First-principles data

PBEsol predicts that the Ca_Li defect (site 1 of 2) in hexagonal LiO (P63/mmc) (1 in 36) has a substitution energy of 0.17 eV.
PET-OMAD-S (machine-learned potential) gives the Pb_Au defect (site 4 of 4) in Ba2Au5As3 (C222) (1 in 15) a substitution energy of 0.13 eV.